DFT results

Al$_{2}$Se$_{3}$S$_{2}$ in No. 8, uniaxially strained by +2% along [010] by optB88-vdW -> directionally averaged hole effective mass (harmonic mean) 2.846 m₀